r2SCAN run on PbHgSe2 (P3m1) finished: volume per atom = 30.2 Å³/atom
PBEsol run on Ti2RuNiBi2 (I-42d) finished: volume per atom = 19.0 Å³/atom
SG4 run on BeHg4Se3S2 (Imm2), at 4 GPa finished: volume per atom = 23.3 Å³/atom
r2SCAN+rVV10 run on Mn2CrTe6 (C2/m) finished: volume per atom = 26.4 Å³/atom